Simulation summary

We ran B2GP-PLYP-D3(BJ)//ωB97X-D3(BJ) on the gas-phase dissociative electron attachment e⁻ + MoCp(NH2)2 → MoCp(NH2) + NH2⁻ (remark: not checked against measurements; a ground state's spin is unsure) and found that its 0 K thermochemical threshold energy is 2.45 eV.
We ran a mean-field microkinetic model on rev-vdW-DF2 (worse than guessing on published processes) on thermal ALD of MoSi2 on Si-terminated tetragonal MoSi2(112) from Mo(CO)6, then SiH3N(CH3)2 (doses: 10 Pa for 2 s then 100 Pa for 10 s, with 5 s purges) (remark: this model missed its lab check; the model has no sink for the precursor's carbon, so any that stays limits growth; saturation is unsure, as dense layers rebuild the surface; no growth of MoSi2; that may be false, as this functional puts deposition too far uphill; not yet steady) and found that its net Mo deposition per ALD cycle at 300 °C is 0.00 atoms/nm² and its net Si deposition per ALD cycle at 300 °C is 0.0056 atoms/nm².
We ran HSE06 on Si-vacancy-assisted migration of Si-site S in 4H-SiC (path: the lowest for long-range travel within one plane, charge -2) (remark: a rival form or path lies close; not checked against measurements) and found that its lowest principal component of the activation elastic dipole tensor, transition state minus the orientation average of the ground state (positive if the crystal expands) is -7.1 eV, its ΔP_2 (ΔP_1 ≤ ΔP_2 ≤ ΔP_3), principal values of the saddle-point elastic dipole minus the orientation-averaged ground-state dipole, positive = expansive is -4.5 eV and its maximum eigenvalue of the elastic dipole difference P_saddle − ⟨P_gs⟩, with ⟨ ⟩ the average over orientations (positive = expansive) is 15.7 eV.
We ran optB86b-vdW on r²SCAN geometries on vacancy-assisted Ti migration in NiAl (space group Pm-3m) (on Al's site, paired with a vacancy of Al) (remark: not checked against measurements) and found that its E_b(solute–vacancy), with E_b > 0 for attraction is 0.15 eV.
When an Al atom (bonded to 3 C, and to O of the surface) of intact adsorbed Al2Me6 on α-cristobalite SiO2 (101) with silanol number α_OH = 4.9 nm⁻² (single silanols) (coverage 0.61 per nm²) is calculated with HSE06 ΔSCF on r²SCAN+rVV10 geometries (remark: its lab check passed, but had no case like this; partly dissociated, with a bond stretched by over 18%; its calibration, in a metal, may not carry over), the Al 2p3/2 core-level binding energy (CLBE, from the surface's pre-adsorption vacuum level, aligned to one measured peak) is 78.37 eV.
We ran PBE0-D3(BJ)//ωB97X-D3(BJ) on the gas-phase dissociative ionization e⁻ + Se(NHMe)2 → Se(NHMe)⁺ + NHMe + 2 e⁻ (remark: not checked against measurements) and found that its 0 K thermochemical threshold energy is 10.18 eV.
We ran rev-vdW-DF2 on tricarbonyl(1,3-cyclohexadiene)ruthenium adsorbed on bare W(110) (coverage 0.88 per nm², intact) (remark: at best metastable, as a reacted form is lower in r2SCAN+rVV10) and found that its d_min(Ru_ads-W_surf) is 2.74 Å.
We ran LAK on r²SCAN geometries on an O atom (bonded to 2 In and 1 Zn; 2.89 Å from the defect) at an O vacancy (charge +2; the missing O was bonded to 3 In and 1 Zn; nearest metals In at 2.4 Å, In at 2.4 Å, In at 2.5 Å, Zn at 2.5 Å and Zn at 3.2 Å) in amorphous In-Ga-Zn oxide (In:Ga:Zn = 4:1:1) (remark: such values missed their lab check; a learned potential made the glass) and found that its C_Q(¹⁷O) is 5.32 MHz.